Q: What does r2SCAN ΔSCF on r2SCAN+rVV10 geometries give for a surface N atom (bonded to H and Si, and to Si of the adsorbate; 0.1 Å below the adsorbate-free surface's top heavy atom) beside the adsorbed product of the step N-H* + N-SiHCl2* → (N)2SiHCl* + HCl (earlier: SiHCl3 binds at N-H and loses Cl as HCl) on β-Si3N4(0001) with 6.0 NH2 and 6.0 NH per nm² (coverage 0.67 per nm²) (remark: its lab check passed, but had no case like this; the product may have lower forms)?
A: The N 1s core ionization energy (relative to the vacuum level of the surface with no adsorbate, calibrated using one experimental peak) is 401.30 eV, the N 1s CLS relative to the substrate component is 0.88 eV, the initial-state term of ΔEB(N 1s) relative to the substrate line is 0.35 eV and the relaxation contribution to the N 1s chemical shift with respect to the substrate peak is 0.53 eV.

Task: estimate the HSE06 ΔSCF on r2SCAN+rVV10 geometries result for an N atom (in H2MgN; bonded to 2 H and Mg) of the adsorbed product of the step O-Mg(C5H5)* + NH3 → O-Mg(NH2)* + CpH (earlier: MgCp2 binds at O-H and loses Cp as CpH) on α-cristobalite SiO2(101) with 4.9 single silanols per nm² (coverage 0.61 per nm²) (remark: its lab check passed, but had no case like this; the product may have lower forms).
Answer: N 1s core ionization energy (relative to the vacuum level of the surface with no adsorbate, calibrated using one experimental peak) 402.37 eV

Task: estimate the HSE06 ΔSCF on r2SCAN+rVV10 geometries result for an N atom (in H6NSi2; bonded to 2 Si, and to Hf of the surface) of reacted trisilylamine (split into SiH3 (on O) and H6NSi2 (on Hf)) on bare, unpassivated (1̄11) surface of the monoclinic polymorph of HfO₂ (areal coverage of 0.76 per square nanometer) (remark: its lab check passed, but had no case like this; other products may be lower).
Answer: N 1s core ionization energy (relative to the vacuum level of the surface with no adsorbate, calibrated using one experimental peak) 401.96 eV

Q: What does PBEsol ΔSCF on r2SCAN+rVV10 geometries give for a surface N atom (bonded to 5 Ti, and to Al of the adsorbate; 0.2 Å above the adsorbate-free surface's top heavy atom) beside intact adsorbed AlCl3 on clean (100) surface of TiN (areal coverage of 0.86 per square nanometer) (remark: its lab check passed, but had no case like this)?
A: The EB(N 1s) (EF = 0, calibrated to one experimental line) is 397.51 eV and the N 1s CLS relative to the substrate component is 0.08 eV.

Q: What does r2SCAN ΔSCF on r2SCAN+rVV10 geometries give for an N atom (bonded to 2 C) of intact adsorbed 1,2,4-triazole on bare Cu(111) (coverage 1.14 per nm²) (remark: its lab check passed, but had no case like this; a charge-transfer final state, so the main line may lie higher)?
A: The EB(N 1s) (EF = 0, calibrated to one experimental line) is 399.32 eV.

Q: What does PBEsol ΔSCF on r2SCAN+rVV10 geometries give for a surface N atom (bonded to H and Al, and to Hf of the adsorbate; accepting an H bond from N; level with the adsorbate-free surface's top heavy atom) beside the adsorbed product of the step N-H* + Hf(NEtMe)4 → N-Hf(NEtMe)3* + HNEtMe on AlN(10-10), with one NH2 on each top Al and one H on each top N (coverage 1.08 per nm²) (remark: its lab check passed, but had no case like this; the product may have lower forms)?
A: The N 1s core ionization energy (relative to the vacuum level of the surface with no adsorbate, calibrated using one experimental peak) is 400.17 eV and the N 1s CLS relative to the substrate component is -0.77 eV.

Task: estimate the PBEsol ΔSCF on r2SCAN+rVV10 geometries result for an N atom (in C8H24N4Ta; bonded to 2 C and Ta; one of 3 alike) of reacted Ta(NMe2)5 (split into C8H24N4Ta (on Mo and O) and C2H6N (on Mo)) on Mo(110), with half a layer of O in threefold hollows (2×1) (coverage 0.89 per nm²) (remark: its lab check passed, but had no case like this; other products may be lower; the hole is probably overscreened in this small cell).
Answer: EB(N 1s) (EF = 0, calibrated to one experimental line) 398.58 eV

Q: What does r2SCAN ΔSCF on r2SCAN+rVV10 geometries give for an N atom (in C2H5N; bonded to 2 C, and to 2 Ru of the surface) of the adsorbed product of the step NMe2* → MeN=CH2* + H* (earlier: NMe2 is adsorbed alone) on bare Ru(0001) (coverage 0.99 per nm²) (remark: its lab check passed, but had no case like this; the product may have lower forms)?
A: The EB(N 1s) (EF = 0, calibrated to one experimental line) is 398.07 eV.

Q: What does LAK ΔSCF on r2SCAN geometries give for an N atom (bonded to 4 Ti at 1.94 to 2.32 Å and 1 La at 2.34 Å; bonded to the added La; in the electrode's outer plane) at La on Ti's site (0.5 Å outside the electrode's outer plane) in a stack of m-HfO₂(010) with TiN(001) top and bottom electrodes and 3.7 additional O atoms per nm² (remark: atoms' shifts narrowly missed their lab check; one small model of the interface)?
A: The EB(N 1s) relative to EF, calibrated to one measured peak is 395.97 eV and the N 1s BE shift vs. the mean BE inside the defect-free electrode is -1.13 eV.

Task: estimate the HSE06 ΔSCF on r2SCAN+rVV10 geometries result for an N atom (in C11H24N3Zr; bonded to H, 2 C and Zr; donating an H bond to O) of reacted ZrCp(NMe2)3 (turned into C11H24N3Zr (with H from the slab, on Ga and O)) on amorphous InGaZnO₄ bearing 6.9 OH groups per square nanometer (areal coverage of 0.86 per square nanometer) (remark: its lab check passed, but had no case like this; one small patch, and a learned potential made the glass; the surface is metastable, as it has a lower form; other products may be lower).
Answer: N 1s core ionization energy (relative to the vacuum level of the surface with no adsorbate, calibrated using one experimental peak) 404.72 eV